{"compound": "(110)-oriented tetragonal Ag2 In1 Zr1 surface", "space_group": "P4mm, tetragonal", "system": "4.5 Å film", "method": "MS-PBEl", "remark": "doubtful: it includes the strain energy of another functional's geometry", "surface energy [J/m²]": 1.07}
{"compound": "monoclinic Nb2 Ni1 Si2", "space_group": "C2/m, monoclinic", "method": "PBEsol", "density of states within about 0.4 eV of the Fermi level [states/eV per atom]": 0.349, "shear modulus (Hill average) [GPa]": 134.1, "Young's modulus (Hill average) [GPa]": 333.2, "Poisson's ratio (Hill average)": 0.242, "longitudinal speed of sound in a polycrystal [km/s]": 7.428, "transverse speed of sound in a polycrystal [km/s]": 4.331}
{"compound": "orthorhombic In1 N3 Sc1 Y1", "space_group": "Pmmn, orthorhombic", "method": "PBEsol", "remark": "doubtful", "hole mass (harmonic mean over directions) [m_e]": 0.568}
{"compound": "rhombohedral Fr1 S2 Y1", "space_group": "R-3m, rhombohedral", "method": "HISS", "theoretical band gap [eV]": 3.42}